DFT results

HSE06 hybrid DFT gives the (001) surface of MgS2 (Pa-3) (12.1 Å film) an EA of 2.63 eV. DFT (PBEsol) predicts that O substituting for N (site 3 of 4) in Y3Sc3In2N8 (R-3m) (1 in 24) has a ΔE_sub of -3.01 eV. BEEF-vdW predicts that a (110)-oriented slab of NbNi2Sn (slab thickness of about 11 Å) has a near-Fermi-level density of states (DOS, window half-width ≈ 0.2 eV) of 0.579 states/eV per atom. r2SCAN+SOC predicts that Ca-site Hf (14-fold site) in SrCa8Mg4 (C2/m) (on 1 of 16 sublattice sites) (remark: doubtful: it includes the strain energy of another functional's geometry) has a ΔE_sub of 2.16 eV. HSE12s gives neutral O in an interstitial position in MoPd9Ag2 (P4/mmm) (supercell of 24 atoms) a near-Fermi-level density of states (DOS, window half-width ≈ 0.4 eV) of 0.468 states/eV per atom. DFT-LDA gives Ni-site Zn (12-fold site) in Ni7As2Te (I4/mmm) (x_Zn = 2.86%) a near-Fermi-level density of states (DOS, window half-width ≈ 0.4 eV) of 0.741 states/eV per atom. vdW-DF-cx gives a neutral N interstitial in Ru3CoNiAl5 (P4mm) (40-atom cell) a near-Fermi-level density of states (DOS, window half-width ≈ 0.4 eV) of 0.486 states/eV per atom. N12 predicts that TiNbCo5Al (Pmm2) has a near-Fermi-level density of states (DOS, window half-width ≈ 0.4 eV) of 0.865 states/eV per atom. MS-B86bl gives a neutral vacancy on the Ge sublattice (site 2 of 2) in BaLaRu2Ge2 (P4mm) (24-site supercell, all Δμ = 0 relative to the elemental phases) (remark: doubtful: it includes the strain energy of another functional's geometry) a formation energy of 3.67 eV. HSE06 hybrid DFT predicts that In-site Hg in Mg2InPN4 (Pmn21) (on 1 of 8 sublattice sites) has a theoretical maximum bandgap in the neighbourhood of the Fermi energy of 1.868 eV, a theoretical energy gap between occupied and unoccupied states of 1.027 eV, a net μ_spin per cell of 1 μ_B and a maximum local spin moment of 0.448 μ_B. HSE06 hybrid DFT predicts that LaCuGa (P-62m) has a theoretical VBM–CBM gap of 0.00 eV. r2SCAN meta-GGA predicts that HfSn3S8 (R-3m) has an excess enthalpy over a mechanical mixture of Fd-3m SnS2 and Fd-3m HfS2 of 45.43 meV per atom.